Simulation summary

We ran hybrid DFT (HSE06) on the Hf₂CSe MAX phase(112̄0) surface (6.8 Å thin film) and found that its work function is 3.73 eV.

When the Ca₂Fe₂Ge₂N(010) surface in C2/m, No. 12 (7.9 Å thin film) is calculated with DFT (r2SCAN), the work function is 3.81 eV.

We ran hybrid DFT (HSE06) on the Pd₂NiF₈(100) surface in C2/m, No. 12 (13.4 Å thin film) (remark: not the ground state; doubtful) and found that its work function is 7.42 eV.

When a (001)-cut slab of MgPd₂As (thickness: approx. 8 Å, indexing: ordered cell, substitution: In for outermost Mg) is calculated with v2-sregTM, the work function is 4.66 eV.

We ran hybrid DFT (HSE06) on the CoCu₄Al₅(100) surface in C2/m, No. 12 (10.0 Å thin film) and found that its work function is 4.05 eV.

We ran hybrid DFT (HSE06) on the NbW₃Mo(010) surface in Fmm2, No. 42 (4.5 Å thin film) and found that its work function is 4.68 eV.

When the GdCoSi₃(100) surface in I4mm, No. 107 (8.1 Å thin film) is calculated with hybrid DFT (HSE06), the work function is 4.08 eV.

We ran v2-sregTM on the IrZn₂Ge(0001) surface in P6₃/mmc, No. 194 (16.4 Å thin film) and found that its work function is 3.89 eV.

When the RhCo₂Ni(112̄0) surface in P3m1, No. 156 (6.4 Å thin film) is calculated with DFT-PBEsol, the work function is 4.59 eV.

We ran r²SCAN+rVV10 on the (010) surface of Y4RhNi in C2/c (13.1 Å film) and found that its work function is 3.03 eV.

We ran DFT-PBEsol on the La₃Y₂(101̄1) surface in R3̄m, No. 166 (9.3 Å thin film) and found that its work function is 3.11 eV.

We ran hybrid DFT (HSE06) on a (100)-cut slab of YNi₂Sb₂ (thickness: approx. 9 Å, indexing: ordered cell, substitution: Cu for outermost Ni) and found that its work function is 4.32 eV.

We ran DFT (r2SCAN) on the (110) surface of Pt4Pd4Zn in I4/mmm (11.6 Å film) and found that its work function is 5.20 eV.

When the BaNbRhAs₂(100) surface in I4̄m2, No. 119 (10.2 Å thin film) is calculated with DFT (r2SCAN), the work function is 3.85 eV.

We ran DFT (r2SCAN) on an I-for-Te substitution (site 1 of 3) in a sheet of Ta₂Te₃ (substituted fraction x = 1/18) (remark: doubtful) and found that its work function is 4.42 eV.

We ran DFT (LDA) on a sheet of 2H-VS2 in P63/mmc (3 layers) (remark: doubtful) and found that its work function is 6.24 eV.